Computed values

## VP (space group I4$_{1}$md), (1 1 0) slab, film thickness 13.3 Å
DFT (LDA) results
WF: 4.5 eV